When an O atom (bonded to 1 In, 1 Ga and 2 Zn; 3.32 Å from the defect) at an O vacancy holding one H (charge +1; as H on metal; the missing O was bonded to 2 Ga and 1 Zn; nearest metals Ga at 1.8 Å, Ga at 1.9 Å, Zn at 2.2 Å, Ga at 2.9 Å and Zn at 3.4 Å) in amorphous 1:3:2 indium-gallium-zinc oxide is calculated with LAK on r²SCAN geometries (remark: such values missed their lab check; a learned potential made the glass), the quadrupole coupling C_Q of ¹⁷O is 3.37 MHz.

When an ordered monolayer of the sulfonic acid C12H26O3S (R-SO3H → RSO3* + H*, R = dodecyl, H* on a surface anion) on bare tetragonal SrTiO3(001), SrO-ended is calculated with rev-vdW-DF2 (remark: this kind of calculation missed its lab check), the packing density with the lowest energy per molecule (out of 2.2, 3.3 and 4.95) is 2.20 molecules/nm².

We ran LAK ΔSCF on r²SCAN geometries on an O atom (neighbours Ga at 1.85 Å (which has 4 O), Ga at 1.86 Å (4 O), In at 2.11 Å (5 O)) in amorphous In-Ga oxide (In:Ga = 1:2) (defect-free, quenched sample 8) (remark: not checked against measurements; a learned potential made the glass) and found that its core-level O 1s binding-energy shift (relative to its element's mean in the defect-free film) is 0.39 eV.

We ran PBEsol on HSE06 geometries on the As-B pair (As_Ga–B_Ga) in zinc-blende AsGa (F-43m) (charge +1, spin 1/2, about Cs symmetry, nucleus: Ga with 4 As at 2.45 to 2.46 Å, 10.52 Å from the atom with the most spin) and found that its net spin on the atom (in its Voronoi cell) is 0.010 electrons.